vdW-DF-C09 predicts that Sc3Pd2Al3Ga (space group P-6) has an average volume per atom of 18 Å³/atom.
rev-vdW-DF2 predicts that ordered MoS0.5Te1.5 (space group P3m1) (+3% isotropic strain within the (0001) plane) has an average volume per atom of 24 Å³/atom.
PBEsol predicts that Ag4HF3 (space group Pm-3m) has a lowest zone-center optical phonon frequency (negative if imaginary) of -259.2 cm-1 and a linear birefringence (e-ray index minus o-ray index) of 0.000.
LDA predicts that Zn3CuSe4 (space group P-43m) (remark: doubtful: the average over energy may be far from the value at the Fermi level itself, and can even change the other way) has a density of states within about 0.2 eV of the Fermi energy of 0.517 states/eV per atom.
PET-OMat-S (machine-learned potential) gives Ti2CoAl4 (space group Cm) a lowest zone-center optical phonon frequency (negative if imaginary) of 88.13 cm-1.
PET-MAD-S 1.6 (machine-learned potential) gives Ga3B4N6As (space group R3m) an elastic tensor component C44 of 85.31 GPa, a Voigt-Reuss-Hill Poisson ratio ν_VRH of 0.348, a longitudinal sound velocity vl (polycrystalline) of 7.826 km/s, a S-wave velocity of the polycrystalline material of 3.779 km/s and a Debye characteristic temperature from elastic data of 600.9 K.
r2SCAN gives Mg5Pd4Pt (space group P4/mmm) a ΔHf of -0.8 eV atom⁻¹.
PBEsol gives TiRu2Ni (space group P4/mmm) an elastic tensor component C13 of 216.9 GPa, an elastic tensor component C33 of 314.4 GPa, an elastic tensor component C44 of 165.0 GPa, a Voigt-Reuss-Hill Poisson ratio ν_VRH of 0.305, a longitudinal sound velocity vl (polycrystalline) of 6.409 km/s and a S-wave velocity of the polycrystalline material of 3.393 km/s.